crystal; space group; method; remark; result
RbNaRuF6; P312; LDA; -; magnetic moment per atom 0.22 μB per atom
TiFeNiAl; F-43m; PET-OMat-S (machine-learned potential); -; "polycrystalline longitudinal elastic wave velocity v_l 6.249 km/s; polycrystalline shear wave velocity 3.053 km/s; Debye characteristic temperature from elastic data 439.7 K"
Ta2RuAl3; P6_3/mmc; optB88-vdW; doubtful: it includes the strain energy of another functional's geometry; formation energy per atom -0.38 eV per atom
RhNi3Al4; P4/mmm; HSE06; -; lowest zone-center optical phonon frequency (negative if imaginary) 135.1 cm⁻¹